HfNi2Cu (I4/mmm); DFT (r2SCAN); V_zz at the Hf nucleus: 0.52 ×10²¹ V/m²; Hf quadrupolar asymmetry parameter η_Q: 0.00; abs(C_Q) for Hf: 42.3 MHz; frequency of the uppermost Hf NQR line: 9.06 MHz; V_zz at the Ni nucleus: -0.05 ×10²¹ V/m²; Ni quadrupolar asymmetry parameter η_Q: 0.00
monoclinic cesium copper uranium sulfide (CsCuUS₄) (P2₁/m); r²SCAN+rVV10; V_zz at the Cs nucleus: 6.19 ×10²¹ V/m²; Cs quadrupolar asymmetry parameter η_Q: 0.72; abs(C_Q) for Cs: 0.513 MHz; frequency of the uppermost Cs NQR line: 0.104 MHz; V_zz at the Cu nucleus: -4.49 ×10²¹ V/m²; Cu quadrupolar asymmetry parameter η_Q: 0.74
orthorhombic intermetallic FeRu₃ (Pmmn); DFT (r2SCAN); V_zz at the Fe nucleus: -0.81 ×10²¹ V/m²; Fe quadrupolar asymmetry parameter η_Q: 0.43
K3IBr2 (P-3m1); r²SCAN+rVV10; V_zz at the I nucleus: 4.19 ×10²¹ V/m²; I quadrupolar asymmetry parameter η_Q: 0.00; abs(C_Q) for I: 69.8 MHz; frequency of the uppermost I NQR line: 20.9 MHz; V_zz at the Br nucleus: -1.13 ×10²¹ V/m²; Br quadrupolar asymmetry parameter η_Q: 0.00
monoclinic iron vanadium chloride (Fe₂VCl₈) (C2/m); r²SCAN+U+rVV10; V_zz at the Fe nucleus: -2.76 ×10²¹ V/m²; Fe quadrupolar asymmetry parameter η_Q: 0.04; V_zz at the V nucleus: 1.61 ×10²¹ V/m²; V quadrupolar asymmetry parameter η_Q: 0.54; abs(C_Q) for V: 2.02 MHz; frequency of the uppermost V NQR line: 0.420 MHz
orthorhombic Sc₄GeSiC (Cmcm); DFT (r2SCAN); V_zz at the C nucleus: 1.08 ×10²¹ V/m²; C quadrupolar asymmetry parameter η_Q: 0.00
orthorhombic barium rhodium antimonide (BaRh₅Sb₃) (Cmcm); DFT (r2SCAN); V_zz at the Ba nucleus: 2.98 ×10²¹ V/m²; Ba quadrupolar asymmetry parameter η_Q: 0.53; abs(C_Q) for Ba: 17.0 MHz; frequency of the uppermost Ba NQR line: 8.88 MHz
orthorhombic intermetallic CaRh₂In₅ (Immm); DFT (r2SCAN); V_zz at the Ca nucleus: 2.35 ×10²¹ V/m²; Ca quadrupolar asymmetry parameter η_Q: 0.17; abs(C_Q) for Ca: 2.32 MHz; frequency of the uppermost Ca NQR line: 0.496 MHz; V_zz at the Rh nucleus: -3.84 ×10²¹ V/m²; Rh quadrupolar asymmetry parameter η_Q: 0.90
Ca4Mg3In (R-3m); DFT (r2SCAN); V_zz at the In nucleus: 0.87 ×10²¹ V/m²; In quadrupolar asymmetry parameter η_Q: 0.00; abs(C_Q) for In: 16.2 MHz; frequency of the uppermost In NQR line: 2.70 MHz
orthorhombic KAu₂SbS₄ (I222); r²SCAN+rVV10; V_zz at the K nucleus: -0.94 ×10²¹ V/m²; K quadrupolar asymmetry parameter η_Q: 0.82; abs(C_Q) for K: 1.38 MHz; frequency of the uppermost K NQR line: 0.761 MHz; V_zz at the Sb nucleus: 1.29 ×10²¹ V/m²; Sb quadrupolar asymmetry parameter η_Q: 0.80
Na2CaZrSi2O7F2 (P21/c); DFT (r2SCAN); V_zz at the Ca nucleus: -6.32 ×10²¹ V/m²; Ca quadrupolar asymmetry parameter η_Q: 0.50; abs(C_Q) for Ca: 6.24 MHz; frequency of the uppermost Ca NQR line: 1.30 MHz; V_zz at the Zr nucleus: 4.45 ×10²¹ V/m²; Zr quadrupolar asymmetry parameter η_Q: 0.90
rhombohedral intermetallic Ca₂NpIr₃ (R3̄m); DFT (r2SCAN); V_zz at the Ca nucleus: 0.11 ×10²¹ V/m²; Ca quadrupolar asymmetry parameter η_Q: 0.00; abs(C_Q) for Ca: 0.105 MHz; frequency of the uppermost Ca NQR line: 0.023 MHz